Within HSE06 ΔSCF on r2SCAN+rVV10 geometries, a surface N atom (bonded to 2 H and Si, and to F of the adsorbate; donating an H bond to F; level with the adsorbate-free surface's top heavy atom) beside reacted ClF3 (split into ClF2 (with no bond to the surface) and F (on N)) on β-Si3N4(0001) slab terminated by 6.0 NH2 and 6.0 NH per square nanometer of surface (coverage = 0.67/nm2) (remark: its lab check passed, but had no case like this; other products may be lower; less sure, as electrons probably drifted into a level that the hole pulls down) is found to have a core-level N 1s binding energy (from the vacuum level of the adsorbate-free surface, calibrated to one measured line) of 406.44 eV and a core-level N 1s binding-energy shift (relative to the substrate's own line) of 6.00 eV.
An N atom (in C8H25MoN4; bonded to 2 C and Mo; N-C 1.45 Å, N-Mo 1.97 Å; one of 2 alike) of reacted Mo(NMe2)4 (turned into C8H25MoN4 (with H from the slab, on Ru)) on H/Ru(0001) (1 ML, fcc hollow) (coverage = 0.99/nm2) was studied in r2SCAN ΔSCF on r2SCAN+rVV10 geometries (remark: its lab check passed, but had no case like this; other products may be lower), where its core-level N 1s binding energy (from the Fermi level, calibrated to one measured line) equals 398.25 eV.
Within HSE06 ΔSCF on r2SCAN+rVV10 geometries, an N atom (in NH2; bonded to 2 H, and to O of the surface; accepting an H bond from O, donating an H bond to O) of reacted NH (turned into NH2 (with H from the slab, on O)) on α-cristobalite SiO2(101) with 4.9 single silanols per nm² (coverage 0.61 per nm²) (remark: its lab check passed, but had no case like this; other products may be lower) is found to have a core-level N 1s binding energy (from the vacuum level of the adsorbate-free surface, calibrated to one measured line) of 406.94 eV.
Within PBEsol ΔSCF on r2SCAN+rVV10 geometries, an N atom (bonded to 2 C and Si) of intact adsorbed SiMe3(NMe2) on Ir(111)-(2×2)-O (θ = 1/4, fcc sites) (coverage = 0.98/nm2) (remark: its lab check passed, but had no case like this; at best metastable, as a reacted form is lower) is found to have a core-level N 1s binding energy (from the Fermi level, calibrated to one measured line) of 398.24 eV.